First-principles data

Calculations on the (100) facet of monoclinic WMo3 in C2/m, monoclinic (8.9-Å-thick slab) with rev-vdW-DF2 (remark: doubtful) yield a mean density of states in a window of roughly ±0.2 eV centred on EF of 0.891 states/eV per atom.
Calculations on the (010) facet of orthorhombic TiWSi4 in Amm2, orthorhombic (6.7-Å-thick slab) with r2SCAN yield a mean density of states in a window of roughly ±0.2 eV centred on EF of 0.540 states/eV per atom.
With RPBE, we obtain for a (001) film of MnS (about 12 Å thick, with Cd for the outermost Mn) a mean density of states in a window of roughly ±0.2 eV centred on EF of 0.432 states/eV per atom, a spin polarization ratio near the Fermi energy of 15.79 % and a maximum local spin moment of 3.893 μB.
Calculations on the (111) facet of cubic TaAg3 in Pm-3m, cubic (9.6-Å-thick slab) with PBE yield a mean density of states in a window of roughly ±0.2 eV centred on EF of 1.559 states/eV per atom.
Calculations on the (100) facet of orthorhombic HfTiC in Cmmm, orthorhombic (10.6-Å-thick slab) with PBE yield a mean density of states in a window of roughly ±0.2 eV centred on EF of 0.820 states/eV per atom.
With PBE+D3(BJ), we obtain for the (001) facet of NaCl-type AlAs (10.5-Å-thick slab) a mean density of states in a window of roughly ±0.2 eV centred on EF of 0.376 states/eV per atom.
With LDA, we obtain for Au2Cu2InSn in I4mm a mean density of states in a window of roughly ±0.2 eV centred on EF of 0.295 states/eV per atom.
Calculations on monoclinic Cu5Al in P2/m, monoclinic with PBEsol yield a mean density of states in a window of roughly ±0.2 eV centred on EF of 0.316 states/eV per atom.
Calculations on the (11-20) facet of hexagonal CuBi in P63/mmc, hexagonal (8.7-Å-thick slab) with PBEsol yield a mean density of states in a window of roughly ±0.2 eV centred on EF of 0.349 states/eV per atom.
With PBE, we obtain for the (11-20) facet of trigonal Si3CGe2 in P3m1, trigonal (7.3-Å-thick slab) a mean density of states in a window of roughly ±0.2 eV centred on EF of 0.225 states/eV per atom.
With LDA, we obtain for rhombohedral Bi in R-3m (remark: doubtful) a mean density of states in a window of roughly ±0.2 eV centred on EF of 0.041 states/eV per atom.
With PBEsol, we obtain for the (010) facet of orthorhombic ZrTiSi4 in Pmmn, orthorhombic (5.4-Å-thick slab) a mean density of states in a window of roughly ±0.2 eV centred on EF of 0.480 states/eV per atom.
With PBE, we obtain for the (10-10) surface of ZrN in P63/mmc (5.5 Å film) a mean density of states in a window of roughly ±0.2 eV centred on EF of 0.257 states/eV per atom.
With PBEsol, we obtain for tetragonal Ti2PdZn in P4/mmm, tetragonal a mean density of states in a window of roughly ±0.2 eV centred on EF of 1.045 states/eV per atom and a mean Fermi speed of 2.718 10⁵ m/s.
Calculations on monoclinic SnPtSe4 in P2/m, monoclinic with optB88-vdW (remark: doubtful) yield a mean density of states in a window of roughly ±0.2 eV centred on EF of 0.078 states/eV per atom.
Calculations on the (100) facet of tetragonal HfSiTe in P4/nmm, tetragonal (3.7-Å-thick slab) with PBE yield a mean density of states in a window of roughly ±0.2 eV centred on EF of 0.847 states/eV per atom.
Calculations on the (010) surface of Al2Cu in Cmcm (5.8 Å film) with PBE+D3 yield a mean density of states in a window of roughly ±0.2 eV centred on EF of 0.479 states/eV per atom.
Calculations on the (001) facet of monoclinic Ni3In2Sb2 in C2/m, monoclinic (10.3-Å-thick slab) with PBE yield a mean density of states in a window of roughly ±0.2 eV centred on EF of 0.608 states/eV per atom.
Calculations on the (10-10) facet of hexagonal FeSi in P63/mmc, hexagonal (4.8-Å-thick slab) with PBE (remark: doubtful) yield a mean density of states in a window of roughly ±0.2 eV centred on EF of 0.999 states/eV per atom, a spin polarization ratio near the Fermi energy of -23.72 % and a maximum local spin moment of 0.764 μB.
With rSCAN, we obtain for SiGe in Iba2 (remark: doubtful) a mean density of states in a window of roughly ±0.2 eV centred on EF of 0.090 states/eV per atom.
Calculations on an atomically thin sheet of monoclinic Hf3S5Te in Cm, monoclinic (1-layer) with PBE+D3(BJ) (remark: doubtful) yield a mean density of states in a window of roughly ±0.2 eV centred on EF of 0.112 states/eV per atom.
With r²SCAN+SOC, we obtain for the (111) surface of Tl2WCl6 in Fm-3m (5.8 Å film) a mean density of states in a window of roughly ±0.2 eV centred on EF of 1.103 states/eV per atom.
With PBEsol, we obtain for α-Ca a mean density of states in a window of roughly ±0.2 eV centred on EF of 1.244 states/eV per atom.
With PBE, we obtain for the (110) surface of CoNiSi2 in Pmm2 (4.3 Å film) a mean density of states in a window of roughly ±0.2 eV centred on EF of 0.744 states/eV per atom and a maximum local spin moment of 0.000 μB.
With PBEsol, we obtain for the (100) facet of tetragonal V2Al5 in P4/mbm, tetragonal (13.4-Å-thick slab) a mean density of states in a window of roughly ±0.2 eV centred on EF of 0.877 states/eV per atom.
Calculations on the (100) facet of orthorhombic NiPtGeSi in Pmn21, orthorhombic (5.3-Å-thick slab) with PBE yield a mean density of states in a window of roughly ±0.2 eV centred on EF of 0.509 states/eV per atom.
Calculations on the (11-20) facet of trigonal MoSi3C4 in P3m1, trigonal (7.7-Å-thick slab) with r2SCAN yield a mean density of states in a window of roughly ±0.2 eV centred on EF of 0.281 states/eV per atom.
With r2SCAN, we obtain for the (100) facet of orthorhombic PdNiGe2 in Pmn21, orthorhombic (7.0-Å-thick slab) a mean density of states in a window of roughly ±0.2 eV centred on EF of 0.447 states/eV per atom.
Calculations on the (001) facet of monoclinic CuAu2 in C2/c, monoclinic (4.6-Å-thick slab) with PBEsol yield a mean density of states in a window of roughly ±0.2 eV centred on EF of 0.328 states/eV per atom.
With PBE+D3(BJ), we obtain for a slab model of the (11-20) surface of AgAl (thickness ≈ 9 Å, In substituted for the outermost Al) (remark: doubtful) a mean density of states in a window of roughly ±0.2 eV centred on EF of 0.264 states/eV per atom.
With r2SCAN, we obtain for the (110) facet of CsCl-type TiRu (12.9-Å-thick slab) a mean density of states in a window of roughly ±0.2 eV centred on EF of 0.569 states/eV per atom.
With PBE, we obtain for the (010) facet of monoclinic Hf2CN in C2/m, monoclinic (8.1-Å-thick slab) (remark: doubtful) a mean density of states in a window of roughly ±0.2 eV centred on EF of 0.349 states/eV per atom.